Within GFN1-xTB (tight binding), GaAl2As3 (Immm) is found to have a modulus of rigidity (Hill average) of 27.75 GPa, a modulus of elasticity (Hill average) of 74.75 GPa, a Hill-averaged Poisson ratio of 0.347, a polycrystalline longitudinal sound velocity of 4.629 km s⁻¹, a polycrystalline transverse sound velocity of 2.243 km s⁻¹ and a Debye temperature from elastic constants of 289.2 K.
Within PET-OMAD-S (machine-learned potential), SrPdZnGa<sub>2</sub> (I-4m2, No. 119) is found to have a modulus of rigidity (Hill average) of 23.09 GPa, a modulus of elasticity (Hill average) of 62.07 GPa, a second-order elastic constant C<sub>11</sub> of 108.4 GPa, a second-order elastic constant C<sub>12</sub> of 27.88 GPa, a second-order elastic constant C<sub>13</sub> of 58.28 GPa and a second-order elastic constant C<sub>33</sub> of 93.48 GPa.